Simulation summary

rhombohedral BaPb4Sb2Te3 [R-3m] / optB86b-vdW / calculated density: 7.58 g/cm^3 / E_compound − E_competing phases: 130 meV atom⁻¹ / electronic DOS g(EF): 0.92 per eV per atom
orthorhombic VCoGa8 [Imma] / r2SCAN meta-GGA / calculated density: 6.35 g/cm^3 / E_compound − E_competing phases: 24 meV atom⁻¹ / E_coh per atom: 3.37 eV atom⁻¹ / electronic DOS g(EF): 0.27 per eV per atom
As2Se3 [C2/m] / r2SCAN+D4 / calculated density: 5.27 g/cm^3 / E_compound − E_competing phases: 19 meV atom⁻¹ [lab value: As2Se3 (amorphous): density 4.56 g/cm³]
monoclinic Na2Pt2SnSi [P21] / r2SCAN meta-GGA / calculated density: 7.07 g/cm^3 / E_coh per atom: 4.04 eV atom⁻¹ / electronic DOS g(EF): 0.32 per eV per atom
cubic Gd3HgB [Pm-3m] / r2SCAN meta-GGA / calculated density: 8.72 g/cm^3 / E_coh per atom: 3.92 eV atom⁻¹ / electronic DOS g(EF): 0.81 per eV per atom
trigonal BaSrPt2As2 [P-3m1] / r2SCAN meta-GGA / calculated density: 8.52 g/cm^3 / E_coh per atom: 4.63 eV atom⁻¹ / electronic DOS g(EF): 0.71 per eV per atom
monoclinic NbBr4 (niobium tetrabromide) [C2/m] / r2SCAN+D4 / calculated density: 4.63 g/cm^3 / E_compound − E_competing phases: -12 meV atom⁻¹ [lab value: NbBr4 (phase not stated): density 4.72 g/cm³]
K2NiCl2F2 [I4/mmm] / r2SCAN meta-GGA / calculated density: 3.05 g/cm^3 / E_compound − E_competing phases: 17 meV atom⁻¹ / E_coh per atom: 3.78 eV atom⁻¹
trigonal RbScTe2 [P-3m1] / r2SCAN+rVV10 / calculated density: 4.73 g/cm^3 / E_compound − E_competing phases: 15 meV atom⁻¹ / E_coh per atom: 3.97 eV atom⁻¹
Li2PtO3 [C2/m] / r2SCAN meta-GGA / calculated density: 7.67 g/cm^3 / E_compound − E_competing phases: -78 meV atom⁻¹ / E_coh per atom: 4.39 eV atom⁻¹
AcBC2N2 [P-1] / r2SCAN meta-GGA / calculated density: 5.24 g/cm^3 / E_compound − E_competing phases: 587 meV atom⁻¹ / E_coh per atom: 6.16 eV atom⁻¹
hexagonal ThNi3Pt2 [P6/mmm] / r2SCAN meta-GGA / calculated density: 13.87 g/cm^3 / E_compound − E_competing phases: 58 meV atom⁻¹ / E_coh per atom: 5.83 eV atom⁻¹ / electronic DOS g(EF): 0.67 per eV per atom